DFT results

## monoclinic (P21/c) ZrO2 with Al on 12.5% of the cation sites and Nb on 12.5% of the cation sites, stress-free, one quasi-random Zr24Al4Nb4O64 cell
PBEsol results
remark: not checked against measurements
energy relative to the polar orthorhombic Pca2_1 phase: -56.0 meV per formula unit

## monoclinic (P21/c) HfO2 with In on 3.12% of the cation sites and Ta on 3.12% of the cation sites, stress-free, one quasi-random Hf30InTaO64 cell
PBEsol results
remark: not checked against measurements
energy relative to the polar orthorhombic Pca2_1 phase: -57.6 meV per formula unit

## Y,Ta co-doped antipolar orthorhombic Pbca Hf0.5Zr0.5O2 with 6.25% Y and 6.25% Ta on the cation sites, no applied stress, one SQS realization with cell contents Hf14Zr14Y2Ta2O64
PBEsol results
remark: not checked against measurements
energy relative to the polar orthorhombic Pca2_1 phase: -13.9 meV per formula unit

## P21/c monoclinic ZrO2 with 6.25% Gd and 6.25% Ga cation-site substitution and 3.12% compensating O-site vacancies, no applied stress, one SQS realization with cell contents Zr28Gd2Ga2O62
HSE06 on r2SCAN+rVV10 geometries results
remark: not checked against measurements
energy relative to the polar orthorhombic Pca2_1 phase: -43.4 meV per formula unit